Simulation summary

CaNiC2 [Amm2, #38] by revTPSS → D(E) averaged from about 0.2 eV below to about 0.2 eV above EF 0.158 states/eV per atom, mean magnitude of the group velocity on the Fermi surface 1.951 10⁵ m/s